DFT results

Ta-substituted R3m InGaZnO4 (In-site fraction 6.25%, dopant density 7.7×10²⁰ cm⁻³), crystal with Ga and Zn in separate layers, periodic array of neutral dopants, at the undoped r2SCAN lattice, no spin-orbit coupling / LAK on r2SCAN geometries (remark: the same calculation in HSE06 missed its lab check) / calculated change in the band gap (undoped host with as many electrons in jellium) 0.020 eV / rise of the absorption edge (undoped host with as many electrons in jellium) 1.433 eV / optical effective mass (undoped host with as many electrons in jellium) 0.496 m_e / unscreened plasma energy (undoped host with as many electrons in jellium) 2.06 eV
Rh (Fm-3m), randomly distributed substitutional P on Rh sites, 5.8 per 100 lattice sites, atoms at rest, averaged over directions / LDA + Kubo-Greenwood on PBEsol geometries (remark: not checked against measurements) / residual resistivity 24.4 μΩ cm / residual resistivity per defect concentration 4.2 μΩ cm per % of sites
aqueous-phase [SnF(OH)3(H2O)2], octahedral, singlet / ωB97M-V/SMD//B3LYP-D4 with no outer waters / Wiberg bond order from Sn to F 0.47 / lowest Wiberg bond order from Sn to hydroxide 0.61 / highest Wiberg bond order from Sn to hydroxide 0.62 / lowest Wiberg bond order from Sn to water 0.27 / highest Wiberg bond order from Sn to water 0.28
amorphous Ta2O5 film surface with an areal OH density of 4.7/nm², tetraisopropoxohafnium adsorbed, 1.27 nm² cell / transition-state theory on rev-vdW-DF2//r2SCAN+rVV10 (remark: not checked against measurements; one patch of a glass that a learned potential made; the adsorbed molecule has a nearly broken bond; the slab has a lower form) / Arrhenius activation energy of molecular desorption (250 °C) 2.24 eV / log10 of the rate constant of molecular desorption in s⁻¹ (150 °C) -1.7 / log10 of the rate constant of molecular desorption in s⁻¹ (250 °C) 3.4 / log10 of the rate constant of molecular desorption in s⁻¹ (350 °C) 6.9 / log10 of the rate constant of molecular desorption in s⁻¹ (450 °C) 9.4
Sn at the coincidence interface of Rh(111) with O-terminated α-quartz SiO2(0001), one solute atom per 0.81 nm², matched at 13:4 surface cells, rotated by 13.9°, SiO2 strained by -1.5% and -1.5% / GGA-PBEsol (remark: the same calculation in r2SCAN missed its lab check; an idealized interface, with no sites tried inside the SiO2; the fracture surfaces are metastable; the bare oxygen-rich face may have a lower form) / Rice-Wang change in the work of separation per solute atom (negative if embrittling) (solute on the Rh fracture surface) -1.48 eV
F⁺ fragment ion production via e⁻ + GeF3 → GeF2 + F⁺ + 2e⁻ in the gas phase / ωB97M-V//ωB97X-D3(BJ) (remark: not checked against measurements) / thermochemical threshold energy at 0 K 20.20 eV
bare Cu(111) slab, reaction HfCp2Me2 → Hf(C5H5)2Me* + Me* (HfCp2Me2 = bis(cyclopentadienyl)dimethylhafnium), 0.88 nm² cell / rev-vdW-DF2//r2SCAN+rVV10 (remark: not checked against measurements) / reaction energy (from the separated reactants to the adsorbed products) -0.49 eV
ionization equilibrium [Mn(HO2)(H2O)5]⁺ ⇌ H⁺ + [Mn(HO2)(OH)(H2O)4] in aqueous media, ligand, in any protonation state: peroxide / ωB97M-V/SMD//B3LYP-D4 with no outer waters and a literature proton hydration energy (remark: this method missed its lab check; the method's mean absolute error on like measurements is 4.1 log units) / pKa at 25 °C 11.7 / standard Gibbs energy of reaction at 25 °C 66.6 kJ/mol
gas-phase dissociative ionization e⁻ + Rh(OMe)3 → Rh(OMe)2 + OCH3⁺ (rearranged) + 2 e⁻ / r2SCAN-D4//ωB97X-D3(BJ) (remark: not checked against measurements) / thermochemical threshold energy at 0 K 9.81 eV
fluorine-terminated TiN(111) with fluorine on every site that the next nitrogen layer would occupy, MoF6 adsorbed, 0.93 nm² cell / r2SCAN+rVV10 (remark: includes a rearrangement of the surface) / change in the cell's dipole moment on adsorption (positive if its positive end points outward) -0.83 e Å / change in work function on adsorption 1.61 eV / zero-point correction to the adsorption energy -0.01 eV / harmonic entropy of adsorption (250 °C, 1 bar) -152 J/(mol K)
monoclinic P21/c ZrO2 with 6.25% cation-site Sr doping and 3.12% of O sites vacant for charge compensation, clamped to the polar phase's (001) plane at -2% biaxial strain, in its own lowest orientation, one quasi-random Zr30Sr2O62 cell / r²SCAN (remark: not checked against measurements) / shortest edge of the pseudocubic cell 4.977 Å / middle edge of the pseudocubic cell 5.203 Å / longest edge of the pseudocubic cell 5.435 Å
amorphous In-Ga-Zn-O (In:Ga:Zn = 1:3:2), In atom (bonded to 6 O; to 5 O without the defect; 2.30 Å from the defect) at an O vacancy (charge +2; the missing O was bonded to 2 In, 1 Ga and 1 Zn; nearest metals Ga at 2.1 Å, In at 2.3 Å, Zn at 2.5 Å, In at 2.7 Å and Ga at 3.6 Å) / r²SCAN (remark: not checked against measurements; a learned potential made the glass; includes a lasting rearrangement of the glass; without the cell's charged background, about 0.2 eV higher per unit of positive charge; with the core hole its sign may differ) / initial-state In 1s binding-energy shift (relative to its element's mean in the defect-free film) 0.08 eV / initial-state In 1s binding-energy shift (relative to the same atom without the defect) -0.24 eV
polar orthorhombic (Pca21) Hf0.5Zr0.5O2 with Te on 12.5% of the cation sites, stress-free, one quasi-random Hf14Zr14Te4O64 cell, uniform polarization reversal with the polar and spacer layers swapping roles / GGA-PBEsol (remark: not checked against measurements; another path to the same state is lower) / switching barrier 100.8 meV per formula unit
β-Si3N4, substitutional Ag on the Si site (Ag_{Si}), net spin 4 μB at charge +1 and 3 μB at charge 0 / HSE (remark: the spin is unsure; such values missed their lab check) / emission width at 0 K (electron capture at charge +1) 0.46 eV
CoAl (Pm-3m), free-standing 1.27 nm diameter [100] nanowire, 32 atoms per repeat, as Al16Co16 / GGA-PBEsol / mean change in bond length on relaxing from the ideal cut -0.5 % / largest distance between nuclei across the wire 11.5 Å
Al(111) (clean surface), Mo atom (in Cl3MoO; bonded to O and 3 Cl, and to 3 Al of the surface) of the adsorbed product of the step MoOCl4 → MoOCl3* + Cl*, coverage 0.91 per nm² / r2SCAN on r2SCAN+rVV10 geometries (remark: the product may have lower forms) / Bader charge of Mo (ground state) 0.89 e / Bader charge of Mo (with the core hole, counting its charge) 0.63 e / adsorbate's gain of Bader electrons with the core hole (which overstates the charge transfer) 1.05
Bi_O in free-standing monolayer BiOCl / rev-vdW-DF2 (remark: the same atoms are lower as another defect; such values missed their lab check) / transition level above valence band (+1/-1) 1.90 eV / transition level below conduction band (+1/-1) 0.85 eV / transition level relative to the vacuum level (+1/-1) -5.76 eV
H-covered Si(001)-2×1, reaction SnCl4(g) + H* → SnCl3* + HCl(g) (exchange with a surface group; the two bonds swap partners) at a surface Si atom, 2.36 nm² cell / HSE06-D3(BJ)//r2SCAN+rVV10 (remark: not checked against measurements) / adsorption energy before reaction (negative if bound) -0.56 eV
unmodified tungsten (110), ordered monolayer of the alkyne C20H38 (R-C≡CH → RCC* + ½ H2, R = octadecyl), 3.54 molecules per nm², 1 per cell / BEEF-vdW on rev-vdW-DF2 geometries (remark: this kind of calculation missed its lab check; such changes were mostly too negative) / change in work function on coating -0.98 eV
gas-phase reaction RuO4 + B(OH)(OSiH3)2 → RuO3(OB(OSiH3)2)(OH), second reactant: a molecular model of boron's hydroxyl; surface modeled: silica / r2SCAN-D4//ωB97X-D3(BJ) (remark: not checked against measurements; a species has a lower, rearranged form) / reaction enthalpy at 298 K 95.4 kJ/mol
a free-standing (110) film of 6 cation layers cut from tetragonal (P42/nmc) Hf0.5Zr0.5O2, indexed on a 3.6 × 3.6 × 5.2 Å cell, Hf and Zr in alternate planes, at +1.5% biaxial strain, bare, held to its symmetry / r2SCAN+rVV10 (remark: not checked against measurements; keeps its phase only while its symmetry is held) / spacing between cation layers 1 and 2 (counted from the surface, mean of both faces) 2.569 Å / spacing between cation layers 2 and 3 (counted from the surface, mean of both faces) 2.544 Å / spacing between cation layers 3 and 4 (counted from the surface, mean of both faces) 2.532 Å
B1 N1 (F-43m), missing N atom (V_{N}), charge 0, spin 1/2, about D2d symmetry, nucleus: N with 4 B at 1.56 Å, 2.9 Å from the atom with the most spin, mean of 2 alike / PBEsol on HSE06 geometries / isotropic ¹⁴N hyperfine coupling a 0.59 MHz / axial ¹⁴N hyperfine coupling b (A∥ = a + 2b) 0.15 MHz / quadrupole coupling eQVzz/h of ¹⁴N -0.10 MHz / net spin on the atom (in its Voronoi cell) 0.001 electrons
β1-NiZn, r2SCAN structure / PBEsol + Boltzmann transport with a constant mean free path (remark: the same calculation in r2SCAN missed its lab check; so anisotropic that a polycrystal's value can lie far from the mean) / apparent carrier density from the size of the mean Hall coefficient at 295 K 50.9 ×10²² cm⁻³ / Hall mobility at 295 K per nm of mean free path 0.127 cm²/(V s)
α-cristobalite SiO2(101) with 4.9 single silanols per nm², N atom (in C6H20HfN3O3Zr; bonded to 2 C and Hf; accepting an H bond from O; one of 3 alike) of the adsorbed product of the step Zr-O-H* + Hf(NMe2)4 → Zr-O-Hf(NMe2)3* + HNMe2 (earlier: ZrCl4 binds at O-H and loses Cl as HCl, then H2O replaces the grafted group's Cl with OH, releasing HCl (three times)), coverage 0.61 per nm² / HSE06 ΔSCF on r2SCAN+rVV10 geometries (remark: its lab check passed, but had no case like this; the product may have lower forms) / core-level N 1s binding energy (from the vacuum level of the adsorbate-free surface, calibrated to one measured line) 403.06 eV